crystal, symmetry, functional, remark, min[E_CB2(k) − E_CB1(k)] for k near the CBM (HSE06) [eV]
ordered In₀.₇₅Ga₀.₂₅N, #8, HSE06, or more, 3
ZnBeO₂, #33, HSE06, or more, 3
AgCd₃Cl₈, #12, HSE06, "or more, without spin-orbit coupling", 3